Computed values

Compound	Case	Method	Remark	Calculated reaction energy of the conversion reaction [eV]
amorphous SiO₂ bearing 1.4 free OH groups per nm²	reaction Si* + SnCl4(g) → [1 Sn in Si's place]* + SiCl4(g) at a top Si atom (originally bonded to 4 O), in-plane supercell area: 1.45 nm2	r2SCAN+rVV10	not checked against measurements; another Si also takes a fifth neighbour, which the equation doesn't show; one patch of a glass that a learned potential made; the site is in a strained three-membered ring; the surface is metastable, as it has a lower form	2.32